{"formula": "LuSH", "sg": "P4/nmm", "case": "neutral S vacancy, 24-atom cell, from the pure elements", "xc": "r2SCAN meta-GGA", "energy of formation [eV]": 4.24}
{"formula": "orthorhombic ordered Na₀.₅Li₀.₅C", "sg": "No. 44", "case": "(100) surface, 6.1 Å film", "xc": "DFT (PBEsol)", "remark": "doubtful: it includes the strain energy of another functional's geometry", "surface energy [J/m²]": 0.36}
{"formula": "orthorhombic SnSi₂Ge₃", "sg": "No. 44", "case": "(010) surface, 12.1 Å film, hydrogen-capped", "xc": "r2SCAN meta-GGA", "theoretical electronic band gap [eV]": 0.83}
{"formula": "orthorhombic Nb₂CN", "sg": "No. 44", "case": "neutral N antisite on the C site (N_C), 32-atom cell", "xc": "DFT (PBE)", "mean density of states in a window of roughly ±0.4 eV centred on EF [states/eV per atom]": 0.470}
{"formula": "molybdic oxide-II", "sg": "No. 11", "xc": "PBE0", "theoretical maximum gap around the Fermi energy [eV]": 4.038, "theoretical energy separation between the highest filled and lowest empty states [eV]": 4.038, "observed": "MoO3 (α): band gap = 3.0 eV (approximate, reported values vary from 2.7 to 3.2 eV)"}
{"formula": "AlBP2", "sg": "C2/m", "case": "S substituting for P (next to 1 Al, 2 B and 1 P), 1 in 24", "xc": "SevenNet-l3i5 (machine-learned potential)", "remark": "doubtful: it includes the strain energy of another functional's geometry", "substitution energy [eV]": 0.49}
{"formula": "tetragonal ordered Hf₀.₂₅Zr₀.₂₅Ti₀.₅N", "sg": "No. 119", "case": "neutral native N interstitial (Nᵢ), 32-atom cell, from the pure elements", "xc": "r2SCAN meta-GGA", "energy of formation [eV]": 2.79}
{"formula": "MnSe", "sg": "Fm-3m", "case": "(001) surface, 5.2 Å film", "xc": "DFT (PBE)", "remark": "not the ground state", "net magnetic moment μ [μB per atom]": 2.35}